Compound	Space group	System	Method	Remark	Isotropic hyperfine coupling constant of ¹⁷⁷Hf [MHz]	¹⁷⁷Hf dipolar HFC A_dip (A∥ = A_iso + 2A_dip) [MHz]
monoclinic HfO2	P2_1/c, no. 14	substitutional carbon impurity at the oxygen site adjacent to a substitutional zirconium impurity at the hafnium site, charge +3, spin 1/2, on the O site with 3 Hf at a mean 2.08 Å, about C1 symmetry, nucleus: Hf with 6 O at 2.06 to 2.19 Å and 1 C at 2.31 Å, 2.31 Å from the atom with the most spin	r2SCAN on HSE06 geometries	the isotropic part lacks core polarization	15.8	10.4